Q: What does harmonic transition-state theory on rev-vdW-DF2 give for the reaction Rh(acac)(CO)2* → Rh(acac)(CO)* + CO* on Rh(211) precovered with 5.6 Al per nm² (1.78 nm² cell, acac: acetylacetonate) (remark: this method missed its lab check on clean surfaces' barriers; may be too fast, as any rise to the separated fragments isn't counted)?
A: The log10 of the reaction probability per collision from the gas (300 °C) is 0.0.

Task: estimate the harmonic transition-state theory on rev-vdW-DF2 result for the surface reaction CH3OH_ads → CH3O_ads + H_ads on Ru(0001) with 5.9 × 10¹⁴ cm⁻² of preadsorbed CH3 (slab cell with a surface area of 1.02 nm²) (remark: this method missed its lab check on clean surfaces' barriers; any barrier to entering the layer is left out).
Answer: log10 of the reaction probability per collision from the gas (300 °C, if the layer doesn't block it) -2.8

Task: estimate the harmonic transition-state theory on RPBE//rev-vdW-DF2 result for the elementary step CH3CH(CH3)OH* → CH3C(CH3)OH* + H* on O-covered Mo(110) with 10.7 preadsorbed O atoms per nm² (slab cell with a surface area of 1.12 nm²) (remark: the layer has a lower arrangement that the search missed; any barrier to entering the layer is left out; may be too fast, as any rise to the separated fragments isn't counted).
Answer: log10 of the reaction probability per collision from the gas (300 °C, if the layer doesn't block it) -17.3